amorphous InGaZnO4 of low density (5.53 g/cm³), Zn atom (neighbours O at 1.84, 1.90 and 2.02 Å; nearest metal Zn at 2.88 Å; 2.37 Å from the defect) at an O vacancy (charge +2; the missing O was bonded to 1 In, 1 Ga and 1 Zn; nearest metals Zn at 2.4 Å, In at 2.5 Å, Ga at 2.7 Å, Zn at 3.0 Å and In at 3.2 Å) / r2SCAN (remark: not checked against measurements; a learned potential made the glass; without the cell's charged background, about 0.2 eV higher per unit of positive charge; with the core hole its sign may differ) / initial-state Zn 1s binding energy relative to the average for zinc in the defect-free film 1.26 eV / Zn 1s BE shift (initial state only, same atom, defective minus pristine) 0.97 eV
non-crystalline In–Ga–Zn oxide with [In]:[Ga]:[Zn] = 1:3:6, Zn atom (bonded to 4 O; 3.17 Å from the defect) at interstitial H (charge -1; as H on metal; nearest metals Zn at 1.6 Å, Zn at 1.6 Å, In at 2.7 Å, Zn at 3.1 Å and Zn at 3.2 Å) / r2SCAN (remark: not checked against measurements; a learned potential made the glass; usually not the lowest form at this charge; includes a lasting rearrangement of the glass; without the cell's charged background, about 0.2 eV higher per unit of positive charge; with the core hole its sign may differ) / initial-state Zn 1s binding energy relative to the average for zinc in the defect-free film -0.24 eV / Zn 1s BE shift (initial state only, same atom, defective minus pristine) -0.23 eV